Calculated properties

Crystal & Space group & Case & Theory & Result \\
\hline
C6 N6 Na2 Os1 Zn1 & Fm-3m & - & DFT-HSE06 & energy at which optical absorption first reaches 10 per micrometre 5.823 eV; R(589 nm) 6.724 %; index of refraction at 589 nm 1.700; 589 nm extinction coefficient 0.000; index of refraction at 193 nm 1.866; 193 nm extinction coefficient 1.282 \\
Mn1 Ru1 Te4 & P2/m & - & rVV10 & lowest q = 0 optical phonon frequency ν$_{opt}$ (minus sign if imaginary) 34.99 cm^-1 \\
Ge1 Mn1 Sr1 & P4/nmm & +1% [001] uniaxial strain & DFT-PBEsol & mean ε$_{trans}$ -0.160 % \\
Eu1 H1 O1 & R-3m & (0001) biaxial strain, ε = -4.5% & DFT (LDA) & magnetic moment per atom 2.00 μB/atom \\